[LAK on r²SCAN geometries] amorphous InGaZnO4 (cooled at 3 K/ps), O atom (bonded to 2 In and 2 Zn; 3.86 Å from the defect) at interstitial H (charge +1; as a hydroxyl; nearest metals Zn at 2.3 Å, Ga at 2.4 Å, Zn at 2.4 Å, In at 2.6 Å and Zn at 2.7 Å) (remark: such values missed their lab check; a learned potential made the glass): quadrupole coupling C_Q of ¹⁷O = -4.07 MHz
[r²SCAN] non-crystalline In-Ga oxide of metal composition In:Ga = 2:1, O atom (bonded to 3 In and 1 Ga; 3.61 Å from the defect) at an O vacancy (charge +2; the missing O was bonded to 2 In and 1 Ga; nearest metals Ga at 1.8 Å, In at 2.5 Å, In at 2.6 Å, In at 2.9 Å and In at 3.4 Å) (remark: such values missed their lab check; a learned potential made the glass; includes a lasting rearrangement of the glass): quadrupole coupling C_Q of ¹⁷O = -2.77 MHz, field-gradient asymmetry η = 0.12
[LAK on r²SCAN geometries] non-crystalline In-Ga oxide of metal composition In:Ga = 3:1, O atom (bonded to 2 In and 1 Ga; 3.45 Å from the defect) at interstitial H (charge +1; as a hydroxyl; nearest metals Ga at 2.5 Å, In at 2.7 Å, Ga at 2.9 Å, Ga at 3.2 Å and In at 3.2 Å) (remark: such values missed their lab check; a learned potential made the glass): quadrupole coupling C_Q of ¹⁷O = 5.56 MHz
[HSE06 on r²SCAN geometries] amorphous mixed oxide of indium, gallium and zinc in the atomic proportions 2:2:1, O atom (bonded to 2 In and 1 Ga; 3.20 Å from the defect) at interstitial H (charge -1; as a hydroxyl; nearest metals In at 2.6 Å, In at 2.6 Å, In at 2.7 Å, Ga at 2.8 Å and In at 2.8 Å) (remark: such values missed their lab check; a learned potential made the glass; it may ionize in a larger cell; metals trap two of the electrons, and in HSE06 such forms are almost never as stable as charge +1): quadrupole coupling C_Q of ¹⁷O = 3.69 MHz
[LAK on r²SCAN geometries] non-crystalline In-Zn oxide of metal composition In:Zn = 1:5, O atom (bonded to 1 In and 3 Zn at 1.92 to 2.09 Å), defect-free, quenched sample 1 (remark: such values missed their lab check; a learned potential made the glass): quadrupole coupling C_Q of ¹⁷O = 1.92 MHz
[HSE06 on r²SCAN geometries] non-crystalline Ga-Zn oxide of metal composition Ga:Zn = 2:1, O atom (bonded to 2 Ga and 1 Zn; to 1 Ga and 2 Zn without the defect; 2.75 Å from the defect) at interstitial H (charge -1; as H on metal; nearest metals Zn at 1.6 Å, Zn at 1.7 Å, Zn at 2.4 Å, Zn at 2.8 Å and Ga at 3.5 Å) (remark: such values missed their lab check; a learned potential made the glass; usually not the lowest form at this charge; includes a lasting rearrangement of the glass): quadrupole coupling C_Q of ¹⁷O = 4.91 MHz
[LAK on r²SCAN geometries] amorphous mixed oxide of indium, gallium and zinc in the atomic proportions 3:1:2, O atom (bonded to 1 In, 1 Ga and 2 Zn at 1.95 to 2.24 Å), defect-free, quenched sample 2 (remark: such values missed their lab check; a learned potential made the glass): quadrupole coupling C_Q of ¹⁷O = 1.42 MHz
[HSE06 on r²SCAN geometries] amorphous mixed oxide of indium, gallium and zinc in the atomic proportions 1:3:6, O atom (bonded to 1 Ga and 3 Zn at 1.88 to 2.07 Å), defect-free, quenched sample 1 (remark: such values missed their lab check; a learned potential made the glass): quadrupole coupling C_Q of ¹⁷O = -3.36 MHz